Formula, Space group, System, Functional, Remark, Result
an O vacancy near the interface of ZrO2/SiO2 on Si(001), -, "1.7 Å into the amorphous SiO2 from interface 3, the second interface of SiO2 with ZrO2, at a site bonded to 2 Si", TASK, one site in one model; shallow levels aren't counted; includes a wider rearrangement of the stack, stable charge state at the Si VBM 2 e; stable charge state with the Fermi level at the conduction band minimum of Si 0.00 e
Ru(10-10) bearing 1.1 terrace F per nm², -, "etch step *RuF3 + *F → RuF4(g) (the Ru is an adatom, and takes F from the terrace), 0.92 nm² surface cell", transition-state theory on r²SCAN+rVV10, not checked against measurements; a higher saddle may lie on the way; r2SCAN+rVV10's magnetism here may be an artefact; the initial surface has a lower form; the products lie above the transition state, log10(k [s⁻¹]) of the activated step at 25 °C 11.1; log10(k [s⁻¹]) of the activated step at 250 °C 11.8; log10(k [s⁻¹]) of the activated step at 600 °C 12.2
the reaction MoBr4* + SiH3* → MoBr3* + SiH3Br* on Si-terminated Mo5Si3(110), -, -, r²SCAN+rVV10//rev-vdW-DF2, this method puts whole depositions too far uphill, energy of reaction with all species adsorbed separately -1.31 eV
amorphous InGaZnO4 (cooled at 3 K/ps), -, "O atom (bonded to 1 Ga and 3 Zn; 2.54 Å from the defect) at an O vacancy holding one H (charge +1; as H on metal; the missing O was bonded to 2 In and 2 Zn; nearest metals Zn at 1.9 Å, In at 2.0 Å, Zn at 2.3 Å, In at 2.4 Å and Ga at 3.4 Å)", r²SCAN, "not checked against measurements; a learned potential made the glass; without the cell's charged background, about 0.2 eV higher per unit of positive charge; with the core hole its sign may differ", "initial-state oxygen 1s core-electron binding energy minus its mean value in the film without defects -0.17 eV; O 1s BE shift (initial state only, same atom, defective minus pristine) 0.45 eV"
Ge(111) with every top Ge atom bearing a single H, -, "etch step (*Ge)SiH2(OH) + H(g) → *Ge• + SiH3(OH)(g) (H• breaking the last Si-Ge back bond, from the Si side), 1.25 nm² surface cell", HSE06-D3(BJ)//r²SCAN+rVV10, this method missed its lab check on barriers; no saddle was found; semilocal DFT tends to lower or remove radicals' barriers, "overall energy barrier, desorption included (largest energy rise from any state to any later state) 0.35 eV"
RhCl3 adsorbed on Si-terminated MnP-type RhSi(011) (axes b < a < c) precovered with 7.6 Cl per nm², -, 1.58 nm² cell, rev-vdW-DF2, "this method missed its lab check on clean surfaces; the layer rearranges into a higher form than its reference, and a lower one may exist; an adsorbed state may be short-lived", chemisorption or physisorption energy (negative if bound) -2.71 eV
β-Si3N4(10-10) covered with NH2 (4.5 nm⁻²) and NH (4.5 nm⁻²), -, "band of the symmetric N-H stretch of NH2 bonded to Si (2 modes per cell) at the reacting site after the step N-H* + HfCl4 → N-HfCl3* + HCl, cell area 1.3 nm²", GGA-PBEsol, such values missed their lab check in r2SCAN+rVV10; the product may have lower forms, ω_harm (intensity-weighted mean) 3431 cm^-1
"amorphous multicomponent oxide with In, Ga and Zn cations in a mole ratio of 1:3:6", -, "In atom (bonded to 5 O; 3.01 Å from the defect) at interstitial H (charge -1; as a hydroxyl; nearest metals Ga at 2.5 Å, Zn at 2.5 Å, In at 3.0 Å, In at 3.0 Å and Ga at 3.0 Å)", LAK on r²SCAN geometries, "such values missed their lab check, which had only other elements; a learned potential made the glass; it may ionize in a larger cell; metals trap two of the electrons, and in HSE06 such forms are almost never as stable as charge +1", quadrupole coupling constant C_Q of ¹¹⁵In -211 MHz
one hafnium atom on an unsupported 1H-MoTe2 monolayer with a pair of tellurium vacancies stacked directly above one another in the two faces, -, at its energetically most favourable site, r²SCAN+rVV10, "at its deepest site the atom has taken the place of one Mo, which it pushed off", out-of-plane distance from the center plane of the sheet 0.00 Å; Hf Bader charge 1.35 e; m_Hirshfeld(Hf) 0.18 μ_B; spin moment of the whole cell (N↑ − N↓) 2 μ_B; nearest-neighbour Hf–Mo distance 2.66 Å; nearest-neighbour Hf–Te distance 2.98 Å
"fluorinated monoclinic HfO2(001), with 7.6 bridging F per nm²", -, "Cl atom (bonded to Hf of the surface) of reacted HCl (split into Cl (on Hf) and H (on O)), coverage 0.95 per nm²", r²SCAN on r²SCAN+rVV10 geometries, "one of several forms of this termination; the surface is metastable, as it has a lower form; other products may be lower", initial-state Bader charge of Cl (no core hole) -0.66 e; q_Bader(Cl) with the core hole (hole charge included) 0.08 e; increase in the adsorbate's Bader electron population with the core hole (an overestimate of the charge transfer) 0.26
Rh(111) bearing 1.0 terrace F per nm², -, "etch step *RhF3 + *F → RhF4(g) (the Rh is an adatom, and takes F from the terrace), 0.99 nm² surface cell", r²SCAN+rVV10, not checked against measurements; r2SCAN+rVV10's magnetism here may be an artefact; the open-shell product is less sure, E_des(product) 4.30 eV; desorption energy of the gaseous product from its lowest adsorbed form found 4.53 eV
the aqueous equilibrium [Zr(OH)2(H2O)6]²⁺ + C3H4O4 ⇌ [Zr(C3H3O4)(OH)(H2O)4]²⁺ + 3 H2O, -, "ligand, in any protonation state: malonate", PBE0-D3(BJ)/SMD//B3LYP-D4 with no outer waters, "not checked against measurements, and ωB97M-V/SMD's mean absolute error on binding constants is 9.3 log units", base-10 logarithm of the equilibrium constant at 25 °C 6.7
"copper (100) surface, bare before adsorption, with 11.8 × 10¹⁴ F atoms/cm² adsorbed", -, 1.01 nm² surface cell, RPBE//r²SCAN+rVV10, "a rebuilt layer, which a real surface needn't reach; r2SCAN+rVV10 missed its lab check on level shifts", electron work function 6.30 eV; work function change upon surface modification 1.96 eV
one NO molecule on free-standing graphene with a six-atom pore (one ring), -, -, rev-vdW-DF2 on r²SCAN+rVV10 geometries, "r2SCAN+rVV10 missed its lab check on the few such cases measured; one such state, which may not be the lowest", dissociative chemisorption energy relative to the free gas molecule -8.50 eV
near-interface C_O in an a-HfO2/a-In3GaZn2O8 stack, -, 0.5 Å into the a-In3GaZn2O8 from interface 1, r²SCAN, one site in one model; shallow levels aren't counted; the defect moves or rebonds away from this site, stable charge state across the a-In3GaZn2O8 band gap 6 e
In-Ga-O in the amorphous phase (In:Ga at. ratio 1:5), -, "O atom (of a hydroxyl; neighbours Ga at 1.89 Å (which has 4 O), Ga at 2.03 Å (6 O); H at 0.974 Å; 0.97 Å from the defect) at interstitial H (charge +1; as a hydroxyl; nearest metals Ga at 2.3 Å, Ga at 2.5 Å, Ga at 2.5 Å, Ga at 2.7 Å and Ga at 3.2 Å)", r²SCAN with half a core hole, such values missed their lab check; a learned potential made the glass, "E_onset(with defect) − E_onset(without defect) for the same atom's O K-edge absorption 2.13 eV; O K-edge XANES centroid shift (same atom, with defect minus without) 1.18 eV"
Co, Fm-3m, "under (111)[11-2] shear, all other stress components relaxed", GGA-PBEsol, -, small-strain shear modulus 91 GPa
thermal ALD of W on W(110) using W(CO)6 and CH3CH(CH3)OH, -, "doses: 10 Pa for 2 s then 100 Pa for 10 s, with 5 s purges", a mean-field microkinetic model on r²SCAN+rVV10//rev-vdW-DF2 (worse than guessing on published processes), "this model missed its lab check; the model has no sink for the precursor's carbon, so any that stays limits growth; no growth of W, with solid C favoured; that may be false, as this functional puts deposition too far uphill", net W loading per cycle at T = 100 °C 0.00 atoms/nm²; net W loading per cycle at T = 200 °C 0.00 atoms/nm²; net W loading per cycle at T = 300 °C 0.00 atoms/nm²; net W loading per cycle at T = 400 °C 0.00 atoms/nm²
Ga-Zn-O in the amorphous phase (Ga:Zn at. ratio 1:1), -, "Zn atom (bonded to 4 O; to 5 O without the defect; 2.42 Å from the defect) at interstitial H (charge -1; as H on metal; nearest metals Zn at 1.6 Å, Zn at 2.2 Å, Zn at 2.4 Å, Zn at 2.8 Å and Ga at 2.8 Å)", HSE06 on r²SCAN geometries, such values missed their lab check; a learned potential made the glass; usually not the lowest form at this charge; includes a lasting rearrangement of the glass, nuclear quadrupole coupling constant C_Q of ⁶⁷Zn 36.2 MHz
C-doped monoclinic HfO2 (P21/c) with C on 1.56% of anion sites and charge-compensating vacancies on 1.56% of O sites, -, "σ = 0, Hf32CO62 supercell", r²SCAN, not checked against measurements, one third of the trace of the optical dielectric tensor 4.65
hydroxylated bixbyite Y2O3(111) slab with 3.1 OH_br per nm² plus 2.1 adsorbed HCl per nm², -, 1.94 nm² surface cell, r²SCAN+rVV10, "a rebuilt layer, which a real surface needn't reach", "Q_Bader (mean) of added H bound to 1 O 0.56 e; d(H-O), mean for added H bonded to 1 O 0.961 Å"
amorphous SiOCN with 11% H (modelled as Si40O40N18C10H14), -, "reaction Si-N + HBr → Si-Br + H-N of one molecule with one Si-N bond, at one 1.69 Å bond picked for a low transition state, with the attacked Si bonded to 2 O and 2 N, and the leaving N to 1 H and 2 Si at angles of 117° and 135° to the bond", r²SCAN+rVV10, the glass is a bond-switching model; the attacked bond doesn't fully break, zero-point energy correction to the reaction energy (relative to the free gas and the empty glass) 0.20 eV
aqueous cleavage of the Si-P bond of SiH2(OH)-PH2 (a cluster model of phosphorus-doped silicon) by HF2⁻ with NH4⁺, -, associative route in 1 M pre-associated etchant with 3 extra explicit solvent waters, r²SCAN-D4/SMD//B3LYP-D4, this method missed its lab check; the change with temperature is unreliable, log10 of the reaction rate per bond in 1/s from the Eyring equation at 80 °C with the preassociated etchant complex at 1 M 3.6
CHCHC(ads) → CHC(ads) + CH(ads) on Mo/Si-terminated t-MoSi2(110), -, -, harmonic transition-state theory on r²SCAN+rVV10//rev-vdW-DF2, the same calculation in rev-vdW-DF2 missed its lab check on barriers, "log10 of the forward rate constant in s⁻¹ at 200 °C -8.9; log10 of the forward rate constant in s⁻¹ at 300 °C -4.9; log10 of the forward rate constant in s⁻¹ at 400 °C -2.2; 300 °C reverse rate constant per site at unit coverages, log10(k/s⁻¹) -5.0"